{"formula": "Mn at the coincidence interface of Ir(111) with Ti-terminated TiN(111)", "case": "most stable site, one solute atom per 1.02 nm², matched at 16:13 surface cells, rotated by 13.9°, TiN strained by 0.8% and 0.8%", "xc": "r²SCAN", "remark": "an idealized interface, with no sites tried inside the TiN", "shortest Mn-Ir distance from the solute [Å]": 2.69, "net atomic charge of the Mn solute (Bader) [e]": 1.01, "Hirshfeld-projected local moment on the Mn impurity atom [μB]": 3.55, "V_Voronoi of the Mn solute [Å³]": 14.3}